Within r2SCAN+rVV10, Mg_4 on clean GaN(10-10) (lowest-energy structure lying parallel to the surface) is found to have a closest Mg···Mg contact within the cluster of 3.17 angstrom, a d_min to surface N of 2.02 angstrom, a total Bader charge of the cluster of 3.48 e, a net Hirshfeld spin moment of the cluster of 0.0 Bohr magnetons and an energy to detach the cluster from the support with its shape held frozen (positive if bound) of 7.10 eV.
a 4-atom Mg cluster on 4H-SiC(0001), with one H on each top Si atom (lowest heaped or upright form) was studied in r2SCAN+rVV10, where its closest Mg···Mg contact within the cluster equals 3.02 angstrom, its d_min to surface H equals 3.38 angstrom, its total Bader charge of the cluster equals 0.11 e, its net Hirshfeld spin moment of the cluster equals 0.0 Bohr magnetons and its energy to detach the cluster from the support with its shape held frozen (positive if bound) equals 0.32 eV.
Within r2SCAN+rVV10, Ru(0001)-supported Mg4 cluster (lowest-energy 3D or upright configuration) is found to have a closest Mg···Mg contact within the cluster of 3.05 angstrom, a d_min to surface Ru of 2.58 angstrom, a total Bader charge of the cluster of 3.16 e, a net Hirshfeld spin moment of the cluster of 0.5 Bohr magnetons and an energy to detach the cluster from the support with its shape held frozen (positive if bound) of 6.99 eV.